DFT results

r2SCAN+SOC run on HfTaCN (space group P1), Zr substituting for Hf (site 2 of 3), 1 in 6 (remark: doubtful: it includes the strain energy of another functional's geometry) finished: substitution energy E_sub = 0.04 eV
optB88-vdW run on Hf1 S8 Sn2 Ti1 (space group P1), Sb-for-Sn substitution (Sb_Sn) (site 2 of 2), 1 out of 4 finished: substitution energy E_sub = 0.40 eV
DFT-LDA run on Si2 Zr1 (space group Cmcm), Sn-for-Si substitution (Sn_Si) (next to 4 Si and 4 Zr), +1.2% biaxial strain in the (001) plane, 1/20 doping (remark: doubtful: it includes the strain energy of another functional's geometry) finished: substitution energy E_sub = 0.49 eV
MACE-MPA-0 (machine-learned potential) run on Pb4 S3 Se1 (space group R-3m), As-for-S substitution (As_S) (site 2 of 2), 1 out of 12 finished: substitution energy E_sub = 1.31 eV